Computed values

compound & space group & case & theory & remark & result \\
\hline
rhombohedral nickel monoaluminide (NiAl) & R3̄m, no. 166 & uniaxially strained by +0.8% along [11̄00] & GGA-PBEsol & - & electronic density of states near the Fermi level (within about 0.2 eV) 0.391 states/eV per atom; mean Fermi velocity ⟨vF⟩ 6.440 10⁵ m/s; total energy per atom referenced to zero strain 0.286 meV per atom; uniaxial stress σ (positive in tension) 1.177 GPa \\
hexagonal Ga1 Ir2 Sb1 & P6̄m2, no. 187 & - & GGA-PBEsol & - & electronic density of states near the Fermi level (within about 0.2 eV) 0.382 states/eV per atom; mean Fermi velocity ⟨vF⟩ 7.593 10⁵ m/s \\
cubic germanium antimonide (GeSb) & Fm3̄m, no. 225 & at the lattice parameters of SnSb & GGA-PBEsol & - & electronic density of states near the Fermi level (within about 0.2 eV) 0.643 states/eV per atom; mean Fermi velocity ⟨vF⟩ 12.74 10⁵ m/s; Voigt–Reuss–Hill shear modulus 23.73 GPa; polycrystalline Young's modulus (Hill) 55.07 GPa; stiffness matrix element C11 74.67 GPa; stiffness matrix element C12 3.21 GPa \\
orthorhombic Bi2 Y1 & Cmcm, no. 63 & - & r²SCAN & doubtful & electronic density of states near the Fermi level (within about 0.2 eV) 0.450 states/eV per atom \\
orthorhombic Mo1 Nb1 & Cmmm, no. 65 & - & GGA-PBEsol & - & electronic density of states near the Fermi level (within about 0.2 eV) 0.624 states/eV per atom; mean Fermi velocity ⟨vF⟩ 7.514 10⁵ m/s \\
cubic Au1 Ge1 Li2 & F4̄3m, no. 216 & - & GGA-PBEsol & - & electronic density of states near the Fermi level (within about 0.2 eV) 0.255 states/eV per atom; mean Fermi velocity ⟨vF⟩ 9.845 10⁵ m/s \\
hexagonal P4 Te1 Ti2 & P6̄m2, no. 187 & at the lattice parameters of Ti₂P₄Se & LDA & - & electronic density of states near the Fermi level (within about 0.2 eV) 0.509 states/eV per atom \\
monoclinic Hf1 Pd2 Si4 Ta1 & Pm, no. 6 & under biaxial strain of +2% in the (100) plane, other dimensions fixed & r²SCAN & - & electronic density of states near the Fermi level (within about 0.2 eV) 0.289 states/eV per atom; total energy per atom referenced to zero strain 11.26 meV per atom; average in-plane stress (σxx + σyy)/2 (tensile > 0) 5.448 GPa \\
orthorhombic Pt1 Sn4 & Ccce, no. 68 & - & MS2 & - & electronic density of states near the Fermi level (within about 0.2 eV) 0.311 states/eV per atom \\
κ-Fe₃AlC & Pm3̄m, no. 221 & - & WC & - & electronic density of states near the Fermi level (within about 0.2 eV) 0.950 states/eV per atom; spin polarisation of the electronic states near the Fermi level -61.41 %; max. atomic spin moment ms 1.093 μB \\
orthorhombic Nb1 O4 W1 & Cmmm, no. 65 & at a pressure of 6 GPa & GGA-PBE & - & electronic density of states near the Fermi level (within about 0.2 eV) 0.479 states/eV per atom \\
orthorhombic elemental silver (Ag) & Cmcm, no. 63 & - & r²SCAN & - & electronic density of states near the Fermi level (within about 0.2 eV) 0.237 states/eV per atom; mean Fermi velocity ⟨vF⟩ 13.55 10⁵ m/s \\